Crystal & Case & Method & Remark & Result \\
\hline
Pca2_1 ZrO2 (111) slab in vacuum (3 cation layers) & polar along c, unpassivated, lateral cell optimized, areas and face polarities as cut & HSE06 on r²SCAN+rVV10 geometries & not checked against measurements; the film left that phase as it relaxed, and what it became depends on the search; the k-mesh can miss a band edge & ionization energy I at the face with positive polarization charge 8.14 eV; ionization energy of the negative polar surface 8.14 eV; electron affinity of the positive polar surface 2.50 eV; electron affinity E_vac − E_C on the side with negative bound polarization charge 2.50 eV; computed electronic band gap (counting any surface states) 5.6 eV \\
Pca2_1 Hf0.5Zr0.5O2 (011) slab in vacuum (4 cation layers) & polar axis along c, alternating Hf and Zr planes, 3 H2O adsorbed on each surface and 1 H⁺ transferred from the positive to the negative surface per 37 Å² cell & one-shot HSE06 on r²SCAN+rVV10 orbitals and geometries & not checked against measurements; sensitive to the arrangement of H; the k-mesh can miss a band edge & ionization energy I at the face with positive polarization charge 7.52 eV; ionization energy of the negative polar surface 6.68 eV; electron affinity of the positive polar surface 1.83 eV; electron affinity E_vac − E_C on the side with negative bound polarization charge 0.99 eV; computed electronic band gap (counting any surface states) 5.7 eV \\
Pca2_1 HfO2 (111) slab in vacuum (5 cation layers) & polar axis: c, surface substitution: one O by 2 F, substitutions per face: 2, cell area: 45 Å² & r²SCAN+rVV10 & not checked against measurements; it may have no barrier to the lower form; only metastable; the k-mesh can miss a band edge & ionization energy I at the face with positive polarization charge 7.50 eV; ionization energy of the negative polar surface 9.15 eV; electron affinity of the positive polar surface 3.81 eV; electron affinity E_vac − E_C on the side with negative bound polarization charge 5.46 eV; computed electronic band gap (counting any surface states) 3.7 eV \\
isolated AlN(11-20) slab of 10 cation planes built from the P6_3mc wurtzite phase & 3 HF adsorbed on each surface per 27 Å² cell & r²SCAN+rVV10 & not checked against measurements; sensitive to the arrangement of H; the k-mesh can miss a band edge & two-surface average ionization energy (IE) 7.20 eV; mean electron affinity of the two faces 2.04 eV; computed electronic band gap (counting any surface states) 5.2 eV \\